First-principles data

According to r²SCAN+rVV10, Ti3AuSb5 [P21/m] has a formation energy of -0.35 eV/atom.
At the r²SCAN+rVV10 level, Bi [#220] shows a formation energy of 0.13 eV/atom.
At the PBE0 level, Mn2FeWO6 [R3] shows a formation energy of -1.98 eV/atom.
According to r²SCAN+rVV10, RuNb2O7 [#14] has a formation energy of -2.40 eV/atom.
At the DFT-r2SCAN level, Zr2TaFe6 [#166] shows a formation energy of -0.15 eV/atom.
At the DFT-r2SCAN level, InTiN2 [#160] shows a formation energy of -0.95 eV/atom.
According to DFT-r2SCAN, LaMo3N5 [#1] has a formation energy of -0.88 eV/atom.
According to HSEsol, Cs3Ag2AuBi2 [#12] has a formation energy of -0.35 eV/atom.